With PBE0-D3(BJ)/SMD//B3LYP-D4, we obtain for the aqueous cleavage of the Zn-O bond of Zn(OH)(H2O)2-OSn(OH)3 (a cluster model of an oxide of In, Ga, Zn or Sn, such as IGZO or ITO) by H2O2 (keeping its O-O bond) (with 3 extra explicit water molecules and 1 M etchant, route where the new group first attaches to the metal) (remark: this method missed its lab check; the metal has fewer neighbors than in many solids, so may react far more easily than its film; the metal may hold too few waters; ωB97M-V's barriers on metals are below measured ones; forms with a further bridge, which can be much lower, were left out) a Gibbs free energy barrier at 25 °C (largest rise from the reactants or any preceding minimum) of 43.8 kJ/mol and a log10(k_Eyring/s⁻¹) per bond at 25 °C with 1 mol/L etchant of 5.1.

With r2SCAN+rVV10, we obtain for a bilayer of GaSe-type Ga2SSe (Se-Ga-Ga-S from the bottom) on HfS2 with its upper layer shifted 7/12 of the cell's long diagonal from AbC CaaC stacking (bottom-to-top lettering, capital letters mark anions, one common strained lattice for all layers, AbC AbbA registry at 1/3) (remark: not checked against measurements) an energy relative to AbC AbbA stacking of 13.81 meV per unit cell, a spacing of the atomic planes bounding the van der Waals gap of 3.277 Å and a Δφ (electrostatic potential in vacuum, above minus below) of -180.7 mV.

Calculations on the reaction CHCCHCCHO* → CHCCHCCO* + H* on Rh(100) with r2SCAN+rVV10//rev-vdW-DF2 (remark: not checked against measurements) yield a surface reaction energy ΔE, each adsorbate in its own cell of 0.04 eV.

With r2SCAN with a full core hole, we obtain for an O atom (of a hydroxyl; neighbours In at 2.15 Å (which has 6 O), In at 2.16 Å (5 O); H at 1.005 Å; 1.01 Å from the defect) at interstitial H (charge +1; as a hydroxyl; nearest metals Zn at 2.2 Å, In at 2.5 Å, In at 2.7 Å, Zn at 2.8 Å and Zn at 2.9 Å) in amorphous InZnO_x (In/Zn = 1/2) (remark: such values missed their lab check; a learned potential made the glass) an O K-edge absorption onset shift relative to the same atom without the defect of 1.70 eV and a ΔE_centroid (O K-edge XAS, relative to the same atom without the defect) of 0.88 eV.

With RPBE//rev-vdW-DF2, we obtain for the reaction Ru(cyclo[CCHCHCHCH])(Cp)* → Ru(Cp)* + cyclo[CCHCHCHCH]* on Al/Ru-terminated RuAl(110) (remark: an adsorbate's ring lies on the surface, and has nearly left its metal; the barrier may be too low, as DFT didn't follow the whole path) an energy barrier for the surface reaction from the adsorbed initial state of 0.74 eV.

With HSE06 on r2SCAN+rVV10 geometries, we obtain for polar orthorhombic (Pca21) HfO2 with Mg on 3.12% of the cation sites and Mo on 3.12% of the cation sites (stress-free, one quasi-random Hf30MgMoO64 cell, lowest unconstrained path found for polarization reversal in 32 formula units) (remark: not checked against measurements) a polarization switching barrier of 43.4 meV per formula unit.

With TASK on r2SCAN+rVV10 geometries, we obtain for Br-substituted 2H-WSe2 (P63/mmc, 2.08% of Se replaced, N_Br = 6.7×10²⁰ cm⁻³) (bulk layered host at its undoped r2SCAN+rVV10 lattice constants, regularly spaced neutral dopants, without spin-orbit effects) (remark: not checked against measurements) a proportion of the CBM wavefunction residing on Br of 1.7 % and a CB edge exchange splitting (minority spin minus majority spin) of 0.022 eV.

With harmonic transition-state theory on r2SCAN+rVV10//rev-vdW-DF2, we obtain for the dissociation of adsorbed CH3NCH2 into adsorbed CH3NCH and H on the Co/Si-terminated CoSi2(110) surface (remark: the same calculation in rev-vdW-DF2 missed its lab check on barriers) a lg(k_fwd/s⁻¹) at 200 °C of 8.8, a lg(k_fwd/s⁻¹) at 300 °C of 9.6, a lg(k_fwd/s⁻¹) at 400 °C of 10.1, a 300 °C reverse rate constant per site at unit coverages, log10(k/s⁻¹) of 8.8 and a log10 of the probability of reaction per surface impingement from the gas at 300 °C of 0.0.